We ran r2SCAN with half a core hole on an O atom (neighbours Ga at 1.85 Å (which has 5 O), Ga at 1.87 Å (4 O), In at 2.16 Å (5 O)) in a-InGaO (In:Ga = 1:5) (non-defective cell, melt-quench realization 6, spectrum broadened by 1 eV, photon energies calibrated using the experimental ZnO peak) (remark: not checked against measurements; a learned potential made the glass) and found that its σ_peak (O K-edge absorption, 1st of 3 peaks) is 1.11 Mb, its oxygen K-edge photoabsorption cross section at peak 2 of 3 is 1.46 Mb and its σ_peak (O K-edge XAS, peak 3 of 3) is 0.49 Mb. When one impact of a neutral 15 eV Ar atom on restructured form of amorphous Al2O3 with F (normal incidence (polar angle 0°), impact parameter 0.1 Å to the highest atom (F), 0.07 Å to F 1.3 Å above the top and 0.98 Å to Al at the top, slab temperature 0 K, at the force maximum on the projectile) is calculated with PBEsol on r2SCAN geometries (remark: not checked against measurements; one trajectory, not a mean; a learned potential made the glass), the potential energy change ΔE_pot from the resting slab and far-off projectile is 5.83 eV. When a free-standing (100) slab of tetragonal (P42/nmc) ZrO2 with 8 cation layers (top and bottom surfaces each with 1 NH3 added per 37 Å², Miller indices of the 3.6 × 3.6 × 5.2 Å cell) is calculated with r2SCAN+rVV10 (remark: not checked against measurements; it may have no barrier to the lower form; only metastable), the surface excess stress parallel to the cell edge of length 5.20 Å (positive values indicate tension) is -1.92 N/m, the transverse surface stress (90° to the 5.20 Å cell axis, tensile > 0) is 2.06 N/m and the absolute off-diagonal component of the surface stress tensor, with one axis along the 5.20 Å cell edge is 0.68 N/m. When an O atom (bonded to 2 In and 1 Ga; 3.80 Å from the defect) at interstitial H (charge +1; as a hydroxyl; nearest metals Ga at 2.3 Å, Ga at 2.4 Å, Zn at 2.5 Å, Zn at 2.6 Å and Ga at 3.1 Å) in amorphous In-Ga-Zn oxide (In:Ga:Zn = 1:4:1) is calculated with LAK on r2SCAN geometries (remark: such values missed their lab check; a learned potential made the glass), the C_Q(¹⁷O) is 5.12 MHz. When gaseous Cu(nacnac)(CNMe)⁻ (doublet, anion of: (N,N'-dimethyl-2,4-pentanediiminato)(methyl isocyanide)copper) is calculated with ωB97X-D3(BJ) (remark: the ion is at best metastable), the energy of zero-point vibrations is 6.488 eV. We ran HSE06 on a K-on-Hf substitution (K_Hf) in 1T-HfS2 and found that its nearest-neighbor K-S distance (charge state +1) is 2.88 angstrom, its K off-site displacement, q = +1 is 2.34 angstrom, its nearest-neighbor K-S distance (charge state -1) is 2.85 angstrom, its K off-site displacement, q = -1 is 1.86 angstrom, its nearest-neighbor K-S distance (charge state -3) is 2.82 angstrom and its K off-site displacement, q = -3 is 0.05 angstrom. When a Pt interstitial (Pt_i) in WN in Pm-3m, No. 221 is calculated with r²SCAN (remark: not checked against measurements; it pushes an atom of W off its site), the heat of solution of Pt from bulk platinum is 4.07 eV. When Sn on La's site in hexagonal La2O3 in P-3m1 (net spin 0 μB at charge +1 and 1 μB at charge 0, in a metastable form at charge 0) is calculated with r²SCAN (remark: one charge is never the lowest (negative U); such values missed their lab check), the reorganisation energy λ for q = +1, starting at the q = 0 equilibrium geometry is 1.93 eV. When an O atom (neighbours Ga at 1.86 Å (which has 4 O), Zn at 1.99 Å (4 O), In at 2.04 Å (4 O)) in amorphous oxide with a metal composition of In:Ga:Zn = 3:2:1 (non-defective cell, melt-quench realization 5, spectrum broadened by 1 eV, photon energies calibrated using the experimental ZnO peak) is calculated with LAK with a full core hole on r2SCAN geometries (remark: such values missed their lab check; a learned potential made the glass), the O K-edge onset energy (σ = 0.25 Mb) is 531.07 eV, the spectral centroid Ec of the oxygen K-edge absorption in the range 528 to 548 eV is 538.68 eV, the energy of the 1st of 4 peaks in the oxygen K-edge X-ray absorption spectrum is 534.7 eV, the position of the 2nd of 4 oxygen K-edge absorption peaks is 537.9 eV, the O K-edge XANES peak position (peak 3 of 4) is 544.2 eV and the O K-edge XANES peak energy (peak 4 of 4) is 546.6 eV. We ran HSE06 + one-dimensional multiphonon theory on the vacancy-F pair (V_Zn–F_O) in wurtzite ZnO (N↑ − N↓ equivalent to 1 μB at q = 0 and 0 μB at q = -1) (remark: such values missed their lab check badly, and real capture can be far faster) and found that its electron capture cross section by direct multiphonon emission at room temperature for the defect in charge state 0 is 8.4e-19 cm², its electron capture cross section by direct multiphonon emission at 150 K for the defect in charge state 0 is 1.6e-19 cm², its electron capture cross section by direct multiphonon emission at 450 K for the defect in charge state 0 is 2.6e-18 cm², its electron capture coefficient Cn at room temperature by direct multiphonon capture, initial charge state 0 is 2e-11 cm³/s and its activation energy of the electron capture cross-section near 300 K, charge state 0 is 0.07 eV. When an O atom (bonded to 1 Ga and 2 Zn; to 1 Ga and 3 Zn without the defect; 2.90 Å from the defect) at an O vacancy with one H 3.6 Å away (charge -1; as H on metal; the missing O was bonded to 2 In and 2 Zn; the metals nearest to the vacant site are In at 1.8 Å, In at 2.1 Å, Zn at 2.3 Å, Zn at 2.4 Å and In at 3.5 Å) in amorphous oxide with a metal composition of In:Ga:Zn = 1:1:4 is calculated with r²SCAN (remark: such values missed their lab check; a learned potential made the glass; it may ionize in a larger cell; metals trap two of the electrons, and in HSE06 such forms are almost never as stable as charge +1; the sign means little, as η is near 1), the C_Q(¹⁷O) is 4.17 MHz and the ηQ is 0.90. When cyclo[CCCHCHCHCH]_ads → cyclo[CCCCHCHCH]_ads + H_ads at the Si/Ti-terminated Ti5Si3(0001) surface is calculated with harmonic transition-state theory on r2SCAN+rVV10//rev-vdW-DF2 (remark: the same calculation in rev-vdW-DF2 missed its lab check on barriers; run without spin, with rev-vdW-DF2's change with spin added; the program warned about an electronic state), the log10 of the forward rate coefficient in s⁻¹ at 200 °C is 0.0, the log10 of the forward rate coefficient in s⁻¹ at 300 °C is 2.2, the log10 of the forward rate coefficient in s⁻¹ at 400 °C is 3.7 and the log10 of the site-normalized backward rate constant in s⁻¹ at unit coverages, 300 °C is -5.5. We ran r²SCAN on an O atom (bonded to 2 In, 1 Ga and 1 Zn; 3.58 Å from the defect) at interstitial H (charge +1; as a hydroxyl; nearest metals Ga at 2.5 Å, Zn at 2.6 Å, Zn at 2.8 Å, In at 2.9 Å and In at 2.9 Å) in amorphous In-Ga-Zn oxide (In:Ga:Zn = 2:3:1) (remark: such values missed their lab check; a learned potential made the glass) and found that its C_Q(¹⁷O) is -2.23 MHz and its ηQ is 0.62. We ran r²SCAN on an O atom (bonded to 1 Ga and 3 Zn; 3.59 Å from the defect) at an O vacancy (charge +2; the missing O was bonded to 3 In and 1 Zn; nearest metals In at 2.1 Å, In at 2.4 Å, In at 2.7 Å, Zn at 2.8 Å and Zn at 3.4 Å) in amorphous oxide with a metal composition of In:Ga:Zn = 2:1:3 (remark: such values missed their lab check; a learned potential made the glass; includes a lasting rearrangement of the glass) and found that its C_Q(¹⁷O) is -2.64 MHz and its ηQ is 0.59. We ran r2SCAN+rVV10 on EtSH adsorbed on AlN(10-10), with one OH on each top Al and one H on each top N (molecular adsorption, coverage 1.08 nm⁻²) (remark: the surface is metastable, as it has a lower form) and found that its net charge of the adsorbed species by Bader partitioning is 0.02 e and its ΔE_vac on adsorption is 0.21 eV. We ran rev-vdW-DF2 on an ordered monolayer of the carboxylic acid C8H8O2 (R-COOH → RCOO* + ½ H2, R = benzyl) on clean Mo(110) single-crystal surface (surface density 4.09 molecules per nm², 2 in each cell) (remark: not checked against measurements; a carboxylate has bent over, and binds through its carbon too) and found that its energy of reaction per attached molecule starting from the unfunctionalised substrate and the gas (negative if downhill) is -2.70 eV and its grafting energy per unit area from the vapour onto the ungrafted surface (negative = favourable) is -11.0 eV/nm². We ran HISS on V_O + N near the interface of amorphous Al2O3 on single-layer WSe2 (within non-crystalline Al2O3, 1.7 Å from interface no. 1) (remark: one site in one model; a lower structure may be missing; not checked against measurements) and found that its ΔEb (positive if bound) vs. a free N atom, EF = Ev of monolayer WSe2 is 4.14 eV. We ran r2SCAN on r2SCAN+rVV10 geometries on phosphorus-doped 2H-WSe2 (P63/mmc) at a doping level of 6.7×10²⁰ atoms/cm³ (2.08% Se-site substitution) (neutral dopants periodically arranged in the layered bulk, cell fixed to the undoped r2SCAN+rVV10 one, spin-orbit interaction omitted) (remark: the same calculation in HSE06 missed its lab check; the sampled k-points may miss some valleys) and found that its m*_opt (holes) is 0.909 m0 and its bare free-carrier plasmon energy is 1.01 eV. When a Mo-on-Ga substitution (Mo_Ga) in beta-Ga2O3 in C2/m, No. 12 (Ga site in a shell of 6 O, mean radius 2.00 Å, charge states +2 and +1 with net moments of 1 μB and 2 μB respectively) is calculated with HSE06 (remark: such energies were too low in their lab check), the Eem^vert (e⁻ capture, initial q = +2) is 1.13 eV and the Franck-Condon photoionization energy for electron release from charge +1 is 3.13 eV. When the reaction O-H* + SiH3(NiPr2) → O-SiH3* + HNiPr2 (first ligand exchange) on hydroxylated m-HfO2(001) (7.6 bridging OH nm⁻²) (1.06 nm² surface cell) is calculated with rev-vdW-DF2//r2SCAN+rVV10 (remark: not checked against measurements), the energy of adsorption of the unreacted species (exothermic taken as negative) is -0.86 eV and the ΔE from infinitely separated reactants to infinitely separated products for the best of the sites tested is -0.87 eV. When a Ti atom (in Cl3Ti; bonded to 3 Cl, and to O of the surface) of the adsorbed product of the step O-H* + TiCl4 → O-TiCl3* + HCl on Si0.5Ge0.5(100), with OH on each dimer's Si and H on its Ge, on alternate sides of the row (coverage 0.82 per nm²) is calculated with r2SCAN ΔSCF on r2SCAN+rVV10 geometries (remark: its lab check passed, but had no case like this; one random arrangement of the alloy; its calibration, in a metal, may not carry over; the product may have lower forms; less sure, as electrons probably drifted into a level that the hole pulls down; less sure for a transition metal in a compound), the BE(Ti 2p3/2) relative to E_vac of the surface prior to adsorption (single-line experimental calibration) is 461.26 eV. We ran RPBE on rescaled r2SCAN geometries on a free-standing 1.28 nm diameter [100] nanowire of TiAl in P4/mmm, No. 123 (hkl referred to the four-atom cell, 32 atoms/period (Al16Ti16)) and found that its maximum magnetic moment per atomic site is 1.19 μB, its min. on-site moment μ_min (negative if antiparallel to μ_max) is -0.97 μB and its summed site magnetic moments Σm_i per 32-atom cell is 0.46 μB. We ran HSE06 on the Ca-Ca pair (Ca_Ga–Ca_Ga) in wurtzite GaN (charge -1, spin 1/2, about Cs symmetry, nucleus: Ga with 4 N at 1.94 to 1.96 Å, 3.36 Å from the atom with the most spin) and found that its CQ(⁶⁹Ga) is 4.10 MHz, its quadrupolar asymmetry parameter ηQ is 0.22, its site spin magnetisation (Voronoi-cell integration) is -0.002 electrons, its PAW-sphere s spin population of the atom is -0.001 electrons and its PAW-sphere p spin population of the atom is -0.001 electrons. We ran r²SCAN on an O atom (bonded to 3 In and 1 Ga; 3.19 Å from the defect) at an O vacancy (charge +2; the missing O was bonded to 2 In and 1 Ga; nearest metals In at 2.0 Å, In at 2.1 Å, Ga at 2.4 Å, In at 2.9 Å and Ga at 3.4 Å) in a-InGaO (In:Ga = 2:1) (remark: not checked against measurements; a learned potential made the glass; includes a lasting rearrangement of the glass; without the cell's charged background, about 0.2 eV higher per unit of positive charge; with the core hole its sign may differ) and found that its initial-state O 1s core-level shift (CLS) from the mean O binding energy in the defect-free film is -0.16 eV and its O 1s binding energy shift in the initial-state approximation, relative to the same atom without the defect is -0.02 eV.